Calculated properties

With RPBE//rev-vdW-DF2, we obtain for Ru(cyclo[CCHCHCHCH])* → Ru* + cyclo[CCHCHCHCH]* on Al/Ru-terminated RuAl(110) (remark: this method puts whole depositions too far uphill; an adsorbate's ring lies on the surface, and has nearly left its metal) a ΔE_rxn (species adsorbed separately) of 0.88 eV. Calculations on vapor-phase SiHCl insertion into a bond of SiH2Cl2 producing SiH2ClSiHCl2 with ωB97M-V//ωB97X-D3(BJ) yield an Eckart transmission coefficient for the highest-energy transition state at 100 °C of 1, an Eckart transmission coefficient for the highest-energy transition state at 200 °C of 1, an Eckart transmission coefficient for the highest-energy transition state at 300 °C of 1 and an Eckart transmission coefficient for the highest-energy transition state at 400 °C of 1. Calculations on a Zr atom (bonded to 6 O at 2.03 to 2.44 Å; 2.1 Å from the defect's centre; 4.8 Å into the amorphous Hf0.5Zr0.5O2 from the other interface) at an O vacancy (charge 0; 5.6 Å into the amorphous Hf0.5Zr0.5O2 from the interface) in a stack of amorphous Hf0.5Zr0.5O2 on amorphous SiO2 with HSE06 ΔSCF (remark: atoms' shifts narrowly missed their lab check; one small model of the interface; includes a wider rearrangement of the stack) yield an EB(Zr 3d, with defect) − EB(Zr 3d, same atom without defect) of -1.58 eV. Calculations on Si-substituted InN (P63mc, In-site dopant fraction 6.25%, dopant concentration 2.0×10²¹ cm⁻³) (periodic array of neutral dopants, at the undoped r2SCAN lattice, no spin-orbit coupling) with LAK on r2SCAN geometries (remark: not checked against measurements) yield a height of the Fermi level above the conduction band bottom for rigid-band doping of the pure crystal to the same free-electron density of 2.016 eV and an electronic density of states at EF from the undoped band structure, rigidly filled with the same number of conduction electrons of 2.9e+21 per eV per cm³. With CCSD(T)//ωB97X-D3(BJ), we obtain for the gas-phase dissociative ionization e⁻ + SiMe3(OiPr) → SiMe2(OiPr)⁺ + CH3 + 2 e⁻ (remark: not checked against measurements) a thermochemical threshold at 0 K of 9.83 eV. Calculations on the band of the Si-O stretch of O bonded to three Al and Si (mixed with the symmetric Al-O stretch of O bonded to three Al and Si; one mode per cell) at the reacting site after the step SiMe3Cl → SiMe3* + Cl* on clean α-Al2O3(0001) surface (1.4 nm² cell) with rev-vdW-DF2 (remark: not checked against measurements; other bonds also changed, which the equation doesn't show; the product may have lower forms) yield an infrared intensity per cell for polarization perpendicular to the surface of 49 km/mol. Calculations on O incorporated on the C sublattice adjacent to N incorporated on the C sublattice in 4H-SiC (4H polytype, charge -1, on the C site with 4 Si at 1.89 Å and the C site with 4 Si at 1.88 to 1.90 Å) with r2SCAN meta-GGA yield a Bader atomic charge at a single Si site (distance to defect centre: 1.6 Å) of 1.97 e, a Bader atomic charge at a single Si site (distance to defect centre: 2.2 Å) of 2.80 e, a Bader atomic charge at a single Si site (distance to defect centre: 2.3 Å) of 2.82 e, a Bader atomic charge at a single Si site (distance to defect centre: 2.5 Å) of 1.84 e, a Bader atomic charge at a single Si site (distance to defect centre: 2.6 Å) of 2.81 e and a Bader atomic charge at a single C site (distance to defect centre: 2.6 Å) of -2.74 e. Calculations on Rh on Nb's site in Nb in Im-3m with DFT (PBEsol) (remark: this method makes the host too soft in shear; this method missed its lab check) yield a dE_f/dε for biaxial strain in the (110) plane, tension positive of 29 meV/% and a strain derivative of the defect formation energy under uniaxial tension along [100] of 18 meV/%. Calculations on the reaction Rh(EtCp)(cod)* → Rh(cyclo[C(CHCH3)CHCHCHCH])(cod)* + H* on Rh(111) precovered with 10.2 H per nm² (1.57 nm² cell, cod: 1,5-cyclooctadiene) with harmonic transition-state theory on optB88-vdW//rev-vdW-DF2 (remark: the same calculation in rev-vdW-DF2 missed its lab check on clean surfaces' barriers; any barrier to entering the layer is left out; may be too fast, as any rise to the separated fragments isn't counted) yield a log10 of the reactive sticking coefficient at 300 °C, neglecting site blocking by the layer of 0.0. Calculations on Pt on Al's site in Al7BN8 in Cm (an ordered alloy, on the 4b site with 4 N neighbours at a mean 1.90 Å) with HSE06 hybrid DFT yield a nearest-neighbour distance dNN of Pt (neighbour: N), charge -1 of 2.06 Å, an off-centre displacement of the Pt atom at charge -1 of 0.66 Å, a nearest-neighbour distance dNN of Pt (neighbour: N), charge -2 of 2.08 Å, an off-centre displacement of the Pt atom at charge -2 of 0.54 Å, a nearest-neighbour distance dNN of Pt (neighbour: N), charge -3 of 2.07 Å and an off-centre displacement of the Pt atom at charge -3 of 0.67 Å. With DFT (PBEsol), we obtain for a single quintuple layer of Al2SSe2 in the α-In2Se3 type with Se-Al-S-Al-Se atomic sheets from the bottom (uniform polarization reversal at fixed lattice) (remark: not checked against measurements) a barrier to ferroelectric switching of 130.19 meV per 5-atom cell. Calculations on the reaction HfHCp(NH)* → HfH(NH)* + (Cp)* on Hf/N-terminated HfN(100) with RPBE//rev-vdW-DF2 (remark: the saddle has no imaginary mode on a rigid slab; a much lower path may exist; DFT didn't follow the whole path) yield an activation energy from the adsorbed reactant of 1.93 eV. With PBEsol on r2SCAN+rVV10 geometries, we obtain for a short-circuited TaN(111)/Hf0.5Zr0.5O2(001)/TaN(111) capacitor with a polar Pca2_1 film and Ta-terminated electrodes (8 cation planes thick, ordered alloy, rock-salt TaN strained to fit the film, abrupt single-domain model, polarization counted from cubic fluorite, with 1/2 O removed and 1/2 N added for each outermost cation at its top interface, polarized toward the top interface) (remark: not checked against measurements; an electrode reconstructed; a band edge is near the Fermi level in r2SCAN+rVV10, so carriers may spill into the film) an electric field in the film perpendicular to the interfaces (positive in the polarisation direction) of -3.3 MV/cm. Calculations on the elementary step BI3* + * → BI2* + I* on Mo(110) with RPBE//rev-vdW-DF2 (remark: no saddle, as the path falls straight to the products; a reactant or product has no intact minimum; further bonds break past the saddle) yield a top of the proposed energy profile, referenced to the adsorbed reactant of 0.04 eV and a maximum energy along the proposed reaction path, relative to the gas-phase reactant of -0.33 eV. With optB88-vdW//rev-vdW-DF2, we obtain for IrCl3 adsorbed on Ir(111) precovered with 7.8 Cl per nm² (1.03 nm² cell) (remark: the same calculation in rev-vdW-DF2 missed its lab check on clean surfaces; the layer rearranges into a higher form than its reference, and a lower one may exist; an adsorbed state may be short-lived; it may split as it lands; the search may have missed a lower arrangement of the layer) a change in adsorbate binding energy from the clean surface (positive = weakened, negative = strengthened) of 2.25 eV. Calculations on a bilayer of PtSSe (Se-Pt-S from the bottom) on PtS2 in AbC BcA stacking (sites lettered from the bottom, anions in capitals, strained to a common lattice) with rev-vdW-DF2 with spin-orbit coupling (remark: not checked against measurements) yield a vacuum-aligned VBM (top-side vacuum, at fractional distance 0.27 from Γ to M) of -6.336 eV, a layer-projected weight of the valence band maximum (VBM) on layer 1 from the bottom of 10 %, a layer-projected weight of the valence band maximum (VBM) on layer 2 from the bottom of 90 %, an EC − E_vac (vacuum above, CBM at k = Γ + 0.50(M − Γ)) of -5.421 eV, a contribution of layer 1 from the bottom to the conduction band minimum of 78 % and a contribution of layer 2 from the bottom to the conduction band minimum of 22 %.